{"compound": "clean TiN(100)", "system": "Cl atom (in Cl3Si; bonded to Si) of reacted SiCl4 (split into Cl3Si (on Ti) and Cl (on Ti)), surface coverage 0.86 nm⁻²", "method": "RPBE ΔSCF on r²SCAN+rVV10 geometries", "remark": "its lab check passed, but had no case like this; other products may be lower; a charge-transfer final state, so the main line may lie higher", "core-level Cl 2p3/2 binding energy (from the Fermi level, calibrated to one measured line) [eV]": 199.68}
{"compound": "surface reaction BHN(CH₃)₂_ads → BN(CH₃)₂_ads + H_ads on single-crystal Mo(111)", "method": "rev-vdW-DF2", "remark": "this method missed its lab check", "activation barrier from the adsorbed reactant [eV]": 0.23}
{"compound": "bare buckled-dimer Ge(100), p(2×2) cell, following bromine adsorption to 12.5 × 10¹⁴ cm⁻²", "system": "removal of one surface atom as GeBr2(g), 1.28 nm² surface cell", "method": "RPBE//r²SCAN+rVV10", "remark": "not checked against measurements; a rebuilt layer, which a real surface needn't reach; an upper bound", "removal energy (at the easiest site found, with any ligands taken from the surface) [eV]": 0.36}
{"compound": "aqueous conversion of [Ag(C3H4N2)(H2O)2]⁺ (T-shaped, singlet, ligand bound by 1 ring N, protonated at ring N) to [Ag(C3H4N2)(H2O)]⁺ (linear, singlet, ligand bound by 1 ring N, protonated at ring N)", "system": "balanced by liquid water; ligand, in any protonation state: imidazole", "method": "ωB97M-V/SMD//B3LYP-D4 with no outer waters", "remark": "not checked against measurements", "standard Gibbs energy change at 25 °C [kJ/mol]": -7.9}
{"compound": "gaseous GeCl(NH2)2⁻", "system": "singlet, anion of: diamidochlorogermanium", "method": "ωB97X-D3(BJ)", "Hirshfeld charge on the Ge atom [e]": 0.03, "Hirshfeld charge on the Cl atom [e]": -0.49, "Hirshfeld charge on each amido ligand [e]": -0.27}
{"compound": "In/Ta co-doped tetragonal ZrO₂ (P42/nmc) with 12.5% In and 12.5% Ta on the cation sites", "system": "0 GPa, Zr₂₄In₄Ta₄O₆₄ quasirandom supercell, single configuration", "method": "r²SCAN+rVV10", "effective coordination number of In": 5.9, "mean bond length of In [Å]": 2.171, "effective coordination number of Zr": 6.4, "mean bond length of Zr [Å]": 2.141, "effective coordination number of Ta": 5.4, "mean bond length of Ta [Å]": 1.984}
{"compound": "amorphous In-Ga-Zn oxide (In:Ga:Zn = 5:1:6)", "system": "O atom (bonded to 4 In; 3.45 Å from the defect) at interstitial H (charge +1; as a hydroxyl; nearest metals Zn at 2.6 Å, Ga at 2.7 Å, Zn at 2.8 Å, Zn at 2.8 Å and In at 2.9 Å)", "method": "r2SCAN", "remark": "such values missed their lab check; a learned potential made the glass", "quadrupole coupling C_Q of ¹⁷O [MHz]": -1.53, "field-gradient asymmetry η": 0.77}
{"compound": "an isolated pair of neutral N and Ru atoms", "system": "lowest electronic state found, spin-unrestricted", "method": "scalar-relativistic r²SCAN", "net number of unpaired spins (1 Å apart)": 1, "net number of unpaired spins (1.1 Å apart)": 1, "net number of unpaired spins (1.2 Å apart)": 1, "net number of unpaired spins (1.3 Å apart)": 1, "net number of unpaired spins (1.4 Å apart)": 1}
{"compound": "SiMe3(NMe2) adsorbed on Si(111), with one H on each top Si atom", "system": "adsorbed as the whole molecule, 0.87 per square nanometre", "method": "ωB97M-V//r²SCAN+rVV10", "remark": "not checked against measurements", "adsorption energy (negative if bound) [eV]": -0.45}
{"compound": "bare (001) face of TiSi₂ in the C54 structure (Strukturbericht notation)", "system": "reaction HfCl4 → HfCl3* + Cl* at a full inhibitor layer of 3-hexyne (bound by hexyne → C6H9* + H*; 2.6 per nm²), less one molecule per cell,, 1.57 nm² supercell, gas pressure 10 Pa", "method": "transition-state theory on r²SCAN+rVV10", "remark": "not checked against measurements; from a constrained structure, not a true saddle; the slab has a lower form; with estimated vibrations", "Arrhenius activation energy of the reaction from the adsorbed state (250 °C) [eV]": 1.05, "log10 of the prefactor of the reaction from the adsorbed state in s⁻¹ (250 °C)": 13.1, "log10 of the rate constant of the reaction from the adsorbed state in s⁻¹ (250 °C)": 3.0, "log10 of the reverse rate constant in s⁻¹ (250 °C)": 8.2, "log10 of the forward rate per site in s⁻¹, ignoring the reverse reaction (250 °C)": 3.0}
{"compound": "one Cs atom on a free-standing trigonal-prismatic (1H) WSe₂ monolayer missing one Se atom from its upper face", "method": "HSE06+rVV10 on r²SCAN+rVV10 geometries", "remark": "the same calculation in r2SCAN+rVV10 missed its lab check", "binding energy (at its deepest site, against the free atom, positive if bound) [eV]": 2.73, "energy relative to the free atom (at the transition state for passing through) [eV]": 7.45, "energy relative to an adatom on the pristine sheet (at its deepest site) [eV]": -1.31, "energy relative to an adatom on the pristine sheet (at the transition state for passing through) [eV]": 8.86}
{"compound": "W–O bond-breaking reaction of the WO₃ model cluster WO₂(OH)-OWO₂OH with HO₂⁻ (O–O bond retained) in water", "system": "3 additional explicit water molecules, 1 M etchant, pathway in which the metal first binds the incoming group", "method": "LC-ωPBE-D3(BJ)/SMD//B3LYP-D4", "remark": "this method missed its lab check; the vibrations don't confirm a saddle; includes the metal's uptake of water; the metal may hold too few waters; forms with a further bridge, which can be much lower, were left out", "Gibbs energy of the first transition state relative to the separated reactants (W-O forms, 25 °C) [kJ/mol]": -74.3}
{"compound": "missing O atom near the interface of a SiO₂ film on GaN(11̄00)", "system": "2.2 Å from interface 2 in a-SiO₂, coordinated by 2 Si", "method": "r2SCAN", "remark": "one site in one model; shallow levels aren't counted", "stable charge with the Fermi level at the VBM of GaN [e]": 2, "stable charge with the Fermi level at the CBM of GaN [e]": 0.00}
{"compound": "Ag substitution for Ni at the (110) TB in MnP-type NiSi", "system": "solute swapped for a Ni atom 2.9 Å from the plane of the boundary, one per 0.68 nm² of boundary area", "method": "r2SCAN", "remark": "not checked against measurements", "segregation energy from a substitutional site in bulk NiSi (negative if bound) [eV]": -0.02}
{"compound": "MoSi₂", "space_group": "I4/mmm", "system": "freestanding 0.59 nm (101) film, conduction along [010] at 300 K, slab of 6 atomic layers cleaved to leave Si 0.99 Å above the underlying Mo plane on each face, ordered array of 7.4 Cl adatoms per nm² on the upper face", "method": "r2SCAN", "remark": "not checked against measurements; the adsorbed atoms are so close that they probably repel and overlap", "ballistic conductance per width [G₀/nm]": 3.00, "ballistic conductance per cross-sectional area [×10¹⁵ S/m²]": 0.392, "ratio to the bulk's ballistic conductance per area": 3.62, "ratio to the bulk's conductivity (at the same constant relaxation time)": 2.70, "ratio to the clean film's ballistic conductance (along the same crystal direction)": 0.603}
{"compound": "Ga-substituted wurtzite Al₀.₇₅Sc₀.₂₅N (33.3% cation-site substitution)", "system": "0 GPa, Al₂₀Ga₁₆Sc₁₂N₄₈ quasirandom supercell, single configuration", "method": "HSE06", "remark": "the same calculation in r2SCAN+rVV10 missed its lab check", "electromechanical coupling kt² [%]": 10.6}
{"compound": "gaseous MoO2(OH)", "system": "name: hydroxodioxomolybdenum", "method": "binary-encounter-Bethe (BEB) theory on Hartree-Fock orbitals with an ωB97M-V threshold", "remark": "not checked against measurements; Hartree-Fock's electronic state may differ from DFT's", "electron-impact ionization rate coefficient (Maxwellian electrons, kT = 2 eV) [m³/s]": 1.1e-16, "electron-impact ionization rate coefficient (Maxwellian electrons, kT = 3 eV) [m³/s]": 9.7e-16, "electron-impact ionization rate coefficient (Maxwellian electrons, kT = 5 eV) [m³/s]": 7.3e-15, "electron-impact ionization rate coefficient (Maxwellian electrons, kT = 10 eV) [m³/s]": 4.4e-14}
{"compound": "gas-phase formation of SnH(CH₃)₃ and AlH₂(CH₃) from Sn(CH₃)₄ and AlH₃ via ligand exchange", "method": "CCSD(T)//ωB97X-D3(BJ)", "remark": "not checked against measurements", "reaction enthalpy at 298 K [kJ/mol]": -13.5}
{"compound": "InP", "system": "Ti-on-In substitution (Ti(In)), charge state +1", "method": "r2SCAN", "displacement of Ti from the lattice site [Å]": 0.01}
{"compound": "alpha-quartz SiO₂", "space_group": "P3₂21", "system": "Fe-on-Si substitution (Fe(Si)), charge -1, spin 5/2, about C2 symmetry, nucleus: O with 2 Si at 1.60 to 1.62 Å, 4.34 Å from the atom with the most spin, mean of 2 alike", "method": "PBEsol on HSE06 geometries", "isotropic ¹⁷O hyperfine coupling a [MHz]": -1.26, "axial ¹⁷O hyperfine coupling b (A∥ = a + 2b) [MHz]": -0.22, "quadrupole coupling eQVzz/h of ¹⁷O [MHz]": -4.98, "net spin on the atom (in its Voronoi cell) [electrons]": 0.005}
{"compound": "substitutional N at the O site in low-density amorphous InGaZnO₄ (ρ = 5.24 g/cm³)", "system": "at an O site with original bond lengths of 1.86 and 1.88 Å (Ga–O) and 2.04 Å (Zn–O)", "method": "r2SCAN", "remark": "a learned potential made the glass; not checked against measurements, and a related check on crystals missed; one site in one model", "transition level above valence band (+1/-1) [eV]": 0.80}
{"compound": "adsorbed CH₃I on bare Cu(111)", "system": "adsorbed as the whole molecule, 1.14 per square nanometre", "method": "r²SCAN+rVV10", "shortest bond from adsorbate I to surface Cu [Å]": 2.73, "largest change in I-C bond length on adsorption [Å]": 0.039, "largest change in C-H bond length on adsorption [Å]": 0.004}
{"compound": "aqueous cleavage of the Si-As bond of SiH2(OH)-AsH2 (a cluster model of arsenic-doped silicon) by HF2⁻", "system": "1 M etchant, 3 more waters treated explicitly, associative channel", "method": "ωB97M-V/C-PCM//B3LYP-D4", "remark": "this method missed its lab check", "Gibbs energy barrier at 25 °C (largest rise from the reactants or any minimum reached first) [kJ/mol]": 48.0, "log10 of the Eyring rate per bond in s⁻¹ (25 °C, 1 mol/L of etchant)": 4.4}
{"compound": "gallium zinc oxide (amorphous, 1 Ga per 1 Zn)", "system": "O atom (bonded to 2 Ga and 1 Zn at 1.83 to 2.05 Å) (the lower in coupling of 2 such), pristine structure from quench run 1", "method": "HSE06 on r²SCAN geometries", "remark": "such values missed their lab check; a learned potential made the glass", "quadrupole coupling C_Q of ¹⁷O [MHz]": 5.11}
{"compound": "amorphous Si3N4 with 4.3 NH2 and 4.3 NH per nm²", "system": "reaction [C6H4N3]* + HfCl4 → Cl* + [C6H4N3]HfCl3 at a full inhibitor layer of benzotriazole (bound by benzotriazole + NH2* → C6H4N3* + NH3; 3.4 per nm²), less one molecule per cell,, 1.16 nm² cell", "method": "rev-vdW-DF2//r²SCAN+rVV10", "remark": "not checked against measurements; an unconfirmed saddle; its edge-sharing tetrahedra may be unusually reactive; one patch of a glass that a learned potential made; the slab has a lower form", "transition-state energy (relative to the separated reactants) [eV]": -0.36, "activation barrier (from the adsorbed state) [eV]": 0.71}
{"compound": "an isolated pair of neutral N and Pt atoms", "system": "lowest electronic state found, head-on collision, by centre-of-mass energy", "method": "scalar-relativistic PBE0", "remark": "not checked against measurements; lacks spin-orbit coupling, which matters here", "distance of closest approach (at 1 eV) [Å]": 1.354, "distance of closest approach (at 3 eV) [Å]": 1.310, "distance of closest approach (at 10 eV) [Å]": 1.209, "distance of closest approach (at 30 eV) [Å]": 1.061, "distance of closest approach (at 100 eV) [Å]": 0.860}
{"compound": "H diffusion along the Σ3 (112)[1-10] symmetric tilt grain boundary in fcc Rh", "method": "PBEsol", "remark": "the same calculation in r2SCAN missed its lab check", "migration barrier of the interstitial H (along [1-10]) [eV]": 0.03, "migration barrier of the interstitial H (along [11-1]) [eV]": 0.74}
{"compound": "SiMe2(NMe2)2 adsorbed on fluorinated monoclinic HfO2(001), with 7.6 bridging F per nm²", "system": "adsorbed as the whole molecule, 0.95 per square nanometre", "method": "ωB97M-V//r²SCAN+rVV10", "remark": "not checked against measurements; one of several forms of this termination; the surface is metastable, as it has a lower form", "adsorption energy (negative if bound) [eV]": -1.46}
{"compound": "dissociative electron attachment to gas-phase GeH₂(OH) producing GeH₂⁻ and OH", "method": "CCSD(T)//ωB97X-D3(BJ)", "remark": "not checked against measurements", "thermochemical threshold energy at 0 K [eV]": 2.09}
{"compound": "Sn-alloyed BaTiO₃ perovskite with 2 Sn on the Ti sublattice per 8 formula units", "system": "Cm structure, one quasi-random supercell, no external stress, pseudo-cubic axes a, b, c from shortest to longest", "method": "LDA", "remark": "not checked against measurements; includes local shifts around the defects", "mean polar displacement of Ti along a [Å]": 0.052, "mean polar displacement of Ti along b [Å]": 0.052, "mean polar displacement of Ti along c [Å]": 0.125}
{"compound": "the gas-phase dissociative electron attachment e⁻ + AuMe(C2H4) → Au(C2H4) + CH3⁻", "method": "r²SCAN-D4//ωB97X-D3(BJ)", "remark": "not checked against measurements", "thermochemical threshold energy at 0 K [eV]": 3.33}
{"compound": "polar orthorhombic ZrO₂(111) thin film (space group Pca2_1) with nitrogen-terminated VN(111) top and bottom electrodes shorted together", "system": "6 cation layers, rock-salt VN strained to match the film, abrupt interfaces, single domain, polarization referenced to cubic fluorite", "method": "r²SCAN+rVV10", "remark": "this method missed its lab check; the electrode is strained by up to 6.5%; an electrode reconstructed; includes any change in the interface's bonding", "change in the electron barrier on polarization switching (pointing away from the electrode minus toward it) [eV]": -0.36, "change in the electron barrier on polarization switching (pointing away from the electrode minus toward it, scaled to a thick film) [eV]": -0.32, "effective screening length [Å]": -0.044}